First-principles data

At the r2SCAN+rVV10 level, a 6-layer stack of BN in Ab Bc Ca Ab Ca Bc stacking (stacking written from the bottom layer up, anion sites capitalized) (remark: not checked against measurements) shows a layer-projected weight of the conduction band minimum (CBM) on layer 5 from the bottom of 14 % and a layer-projected weight of the conduction band minimum (CBM) on layer 6 from the bottom of 4 %.

At the r2SCAN+rVV10 level, a 6-layer stack of MoS$_2$ in AbA BcB AbA BcB CaC BcB stacking (stacking written from the bottom layer up, anion sites capitalized) (remark: not checked against measurements) shows a layer-projected weight of the conduction band minimum (CBM) on layer 5 from the bottom of 0.00 % and a layer-projected weight of the conduction band minimum (CBM) on layer 6 from the bottom of 0.00 %.